First-principles data

Q: What does DFT (PBE) give for HfTi2MoSi4 (#47)?
A: The lowest optical phonon frequency at Γ (imaginary shown as negative) is -58.90 cm⁻¹.

Q: What does SevenNet-0 (machine-learned potential) give for NiAgIn4 (#97)?
A: The lowest optical phonon frequency at Γ (imaginary shown as negative) is 29.58 cm⁻¹.

Task: estimate the DFT (PBE) result for Al3PAsSb (#8).
Answer: lowest optical phonon frequency at Γ (imaginary shown as negative) 79.26 cm⁻¹

Q: What does DFT (PBEsol) give for SrBiSbO6 (#149) (under 15 GPa)?
A: The lowest optical phonon frequency at Γ (imaginary shown as negative) is 59.29 cm⁻¹, the ⟨ε∞⟩ is 4.112, the polarization-averaged long-wavelength refractive index is 2.028 and the birefringence Δn (ne − no) is -0.220.

Task: estimate the PET-MAD-S 1.6 (machine-learned potential) result for ordered W0.5Mo0.5O3 (#4) ((001) plane strained biaxially by +2.4%, remaining dimensions unchanged).
Answer: lowest optical phonon frequency at Γ (imaginary shown as negative) -44.78 cm⁻¹

Q: What does PBE+D3(BJ) give for Pb2BrI3 (P3m1)?
A: The lowest optical phonon frequency at Γ (imaginary shown as negative) is 16.54 cm⁻¹, the ⟨ε∞⟩ is 5.828 and the polarization-averaged long-wavelength refractive index is 2.414.

Task: estimate the PET-MAD-S 1.6 (machine-learned potential) result for In4GaAlSb6 (#156).
Answer: lowest optical phonon frequency at Γ (imaginary shown as negative) 23.07 cm⁻¹

Q: What does PET-MAD-S 1.6 (machine-learned potential) give for ordered Hf0.25Zr0.75Si (#6)?
A: The lowest optical phonon frequency at Γ (imaginary shown as negative) is 120.6 cm⁻¹.

Q: What does PBE+D3(BJ) give for Ta2Mo2O11 (R-3m) (at 8 GPa)?
A: The lowest optical phonon frequency at Γ (imaginary shown as negative) is 37.41 cm⁻¹.

Q: What does DFT (PBEsol) give for ZrMoN2 (#164)?
A: The lowest optical phonon frequency at Γ (imaginary shown as negative) is 179.2 cm⁻¹.

Q: What does MACE-MPA-0 (machine-learned potential) give for MgNb2O6 (#113)?
A: The lowest optical phonon frequency at Γ (imaginary shown as negative) is -89.72 cm⁻¹.

Q: What does DFT (PBEsol) give for W2MoSi6 (#21) (+0.75% isotropic strain within the (001) plane)?
A: The lowest optical phonon frequency at Γ (imaginary shown as negative) is 155.4 cm⁻¹.

Q: What does PET-MAD-S 1.6 (machine-learned potential) give for VNb2TaSi4 (#25) (remark: doubtful: it relaxed to a cell whose proportions differ from the given one's by over 8%)?
A: The lowest optical phonon frequency at Γ (imaginary shown as negative) is -55.05 cm⁻¹.

Q: What does DFT (PBE) give for ZrSiC2 (#160) (+4.5% isotropic strain within the (0001) plane)?
A: The lowest optical phonon frequency at Γ (imaginary shown as negative) is 153.4 cm⁻¹.

Task: estimate the DFT (PBEsol) result for wurtzite CdS (+2% isotropic strain within the (10-10) plane).
Answer: lowest optical phonon frequency at Γ (imaginary shown as negative) 43.40 cm⁻¹

Q: What does MACE-MPA-0 (machine-learned potential) give for Ta2NbC3 (Ima2)?
A: The lowest optical phonon frequency at Γ (imaginary shown as negative) is 74.46 cm⁻¹.

Task: estimate the DFT (r2SCAN) result for ordered Mg0.5Hg0.5S (#160) (+1.5% isotropic strain within the (0001) plane).
Answer: lowest optical phonon frequency at Γ (imaginary shown as negative) 45.10 cm⁻¹

Q: What does PET-OMAD-S+D3(BJ) (machine-learned potential) give for chalcopyrite CuGaSe2 ([001] axis strained uniaxially by -0.5%)?
A: The lowest optical phonon frequency at Γ (imaginary shown as negative) is 54.82 cm⁻¹.

Q: What does PET-OMat-S (machine-learned potential) give for Ni2Ag2CdGe (P-6m2)?
A: The lowest optical phonon frequency at Γ (imaginary shown as negative) is -66.63 cm⁻¹.

Q: What does MACE-MPA-0 (machine-learned potential) give for NaNdO2 (I41/amd) (remark: not the ground state)?
A: The lowest optical phonon frequency at Γ (imaginary shown as negative) is 81.40 cm⁻¹.

Q: What does DFT (PBEsol) give for Cu2O (#224)?
A: The lowest optical phonon frequency at Γ (imaginary shown as negative) is 64.61 cm⁻¹.

Q: What does PET-OMAD-S (machine-learned potential) give for TaTi3Si3Ge (Pm)?
A: The lowest optical phonon frequency at Γ (imaginary shown as negative) is 122.2 cm⁻¹.

Task: estimate the DFT (PBEsol) result for AlBP2 (R3m).
Answer: lowest optical phonon frequency at Γ (imaginary shown as negative) 128.9 cm⁻¹

Q: What does PET-OMAD-S (machine-learned potential) give for In3GaNAs3 (#6)?
A: The lowest optical phonon frequency at Γ (imaginary shown as negative) is 37.66 cm⁻¹.